Calculations on the YF3(111)/KO(110) heterointerface with r²SCAN+rVV10 with HSE06 band edges yield a barrier height for holes going from the film to the substrate of -5.51 eV and a barrier height for electrons going from the substrate to the film of 0.563 eV. Calculations on the Zr3GeO8(001)/BeSe(100) heterointerface with r²SCAN+rVV10 with HSE06 band edges yield a barrier height for holes going from the film to the substrate of -3.53 eV and a barrier height for electrons going from the substrate to the film of -1.15 eV. Calculations on the tetragonal GeO2(100)/CrN(100) heterointerface, fit 2 with r²SCAN+rVV10 with HSE06 band edges yield a barrier height for holes going from the film to the substrate of -2.63 eV and a barrier height for electrons going from the substrate to the film of -0.498 eV. Calculations on P4/nmm WO3(001) on P42/nmc HfO2(001) with r²SCAN+rVV10 with HSE06 band edges yield a barrier height for holes going from the film to the substrate of -1.25 eV and a barrier height for electrons going from the substrate to the film of -5.89 eV.